Calculated properties

formula & system & theory & remark & result \\
\hline
amorphous InGaZnO4 & O atom (bonded to 2 In and 1 Ga; to 2 In and 2 Ga without the defect; 3.28 Å from the defect) at an O vacancy holding one H (charge +1; as H on metal; the missing O was bonded to 1 Ga and 3 Zn; nearest metals Zn at 1.8 Å, Zn at 1.9 Å, Zn at 2.6 Å, Ga at 3.0 Å and In at 3.4 Å) & HSE06 on r2SCAN geometries & such values missed their lab check; a learned potential made the glass & ¹⁷O quadrupolar coupling constant C_Q 4.49 MHz \\
amorphous In-Zn oxide (In:Zn = 2:1) & O atom (bonded to 3 In and 2 Zn at 2.11 to 2.32 Å), defect-free, quenched sample 1 & r2SCAN with semicore states & such values missed their lab check; a learned potential made the glass; the sign means little, as η is near 1 & ¹⁷O quadrupolar coupling constant C_Q 1.96 MHz \\
amorphous In-Ga-Zn oxide (In:Ga:Zn = 2:1:1) & O atom (bonded to 2 In and 1 Zn; 3.46 Å from the defect) at interstitial H (charge -1; as a hydroxyl; nearest metals Zn at 2.5 Å, Ga at 2.8 Å, In at 2.8 Å, In at 3.0 Å and In at 3.0 Å) & HSE06 on r2SCAN geometries & such values missed their lab check; a learned potential made the glass; it may ionize in a larger cell; metals trap two of the electrons, and in HSE06 such forms are almost never as stable as charge +1; the sign means little, as η is near 1 & ¹⁷O quadrupolar coupling constant C_Q 4.96 MHz \\
a-InGaZnO (In:Ga:Zn = 10:1:1) & O atom (bonded to 3 In and 1 Zn; 3.44 Å from the defect) at interstitial H (charge +1; as a hydroxyl; nearest metals Zn at 2.2 Å, In at 2.6 Å, In at 2.7 Å, In at 2.8 Å and In at 2.9 Å) & r²SCAN & such values missed their lab check; a learned potential made the glass & ¹⁷O quadrupolar coupling constant C_Q 2.34 MHz; quadrupole asymmetry parameter η 0.64 \\
a-InGaZnO (In:Ga:Zn = 1:1:2) & O atom (bonded to 1 In and 2 Zn; 3.52 Å from the defect) at interstitial H (charge -1; as a hydroxyl; nearest metals Zn at 2.3 Å, Zn at 2.5 Å, Zn at 2.6 Å, In at 2.9 Å and Zn at 2.9 Å) & HSE06 on r2SCAN geometries & such values missed their lab check; a learned potential made the glass; it may ionize in a larger cell; metals trap two of the electrons, and in HSE06 such forms are almost never as stable as charge +1; includes a lasting rearrangement of the glass & ¹⁷O quadrupolar coupling constant C_Q 4.03 MHz \\
a-InGaZnO (In:Ga:Zn = 3:1:2) & O atom (bonded to 3 In and 1 Zn at 2.12 to 2.24 Å), quenched sample no. 7, free of defects & r2SCAN with semicore states & such values missed their lab check; a learned potential made the glass & ¹⁷O quadrupolar coupling constant C_Q -2.99 MHz \\
a-InGaZnO (In:Ga:Zn = 5:1:3) & O atom (bonded to 4 In at 2.12 to 2.17 Å), quenched sample no. 4, free of defects & LAK on r2SCAN geometries & such values missed their lab check; a learned potential made the glass & ¹⁷O quadrupolar coupling constant C_Q -1.28 MHz \\
a-InGaZnO (In:Ga:Zn = 3:1:1) & O atom (bonded to 2 In, 1 Ga and 1 Zn at 1.94 to 2.23 Å), quenched sample no. 3, free of defects & HSE06 on r2SCAN geometries & such values missed their lab check; a learned potential made the glass & ¹⁷O quadrupolar coupling constant C_Q 1.74 MHz \\
amorphous oxide of In and Zn in the atomic ratio 1:3 & O atom (bonded to 2 In and 1 Zn; 3.93 Å from the defect) at an O vacancy (charge 0; the missing O was bonded to 1 In and 3 Zn; nearest metals Zn at 1.6 Å, Zn at 1.8 Å, In at 1.9 Å, Zn at 3.1 Å and Zn at 3.2 Å) & HSE06 on r2SCAN geometries & such values missed their lab check; a learned potential made the glass; it may ionize in a larger cell & ¹⁷O quadrupolar coupling constant C_Q 4.27 MHz \\
amorphous oxide of In and Ga in the atomic ratio 2:1 & O atom (bonded to 2 In and 1 Ga; 3.47 Å from the defect) at an O vacancy (charge 0; the missing O was bonded to 2 In and 1 Ga; nearest metals In at 1.5 Å, In at 1.8 Å, Ga at 1.9 Å, Ga at 3.5 Å and In at 3.6 Å) & LAK on r2SCAN geometries & such values missed their lab check; a learned potential made the glass & ¹⁷O quadrupolar coupling constant C_Q 5.40 MHz \\
a-InGaZnO (In:Ga:Zn = 1:1:4) & O atom (bonded to 1 In and 3 Zn; 3.21 Å from the defect) at interstitial H (charge -1; as H on metal; nearest metals Zn at 1.7 Å, Zn at 1.8 Å, Zn at 2.4 Å, Zn at 2.6 Å and Zn at 2.6 Å) & r²SCAN & such values missed their lab check; a learned potential made the glass; usually not the lowest form at this charge & ¹⁷O quadrupolar coupling constant C_Q 2.58 MHz; quadrupole asymmetry parameter η 0.83 \\
a-InGaZnO (In:Ga:Zn = 2:3:1) & O atom (bonded to 1 In and 2 Ga; 3.91 Å from the defect) at interstitial H (charge -1; as H on metal; nearest metals Ga at 1.6 Å, In at 2.2 Å, Ga at 3.0 Å, Zn at 3.0 Å and Ga at 3.3 Å) & r²SCAN & such values missed their lab check; a learned potential made the glass; usually not the lowest form at this charge; includes a lasting rearrangement of the glass & ¹⁷O quadrupolar coupling constant C_Q 4.82 MHz; quadrupole asymmetry parameter η 0.73 \\